DFT results

According to r2SCAN ΔSCF on r2SCAN+rVV10 geometries, a surface Hf atom (bonded to 6 O; 0.8 Å below the adsorbate-free surface's top heavy atom) beside intact adsorbed BF3 on bare, unpassivated (001) surface of the monoclinic polymorph of HfO2 (areal coverage of 0.95 per square nanometer) (remark: its lab check passed, but had no case like this; the surface is metastable, as it has a lower form; partly dissociated, with a bond stretched by over 18%; its calibration, in a metal, may not carry over; at best metastable, as a reacted form is lower; a bond of the surface opens; less sure for a transition metal in a compound) has a Hf 4f7/2 core ionization energy (relative to the vacuum level of the surface with no adsorbate, calibrated using one experimental peak) of 22.19 eV.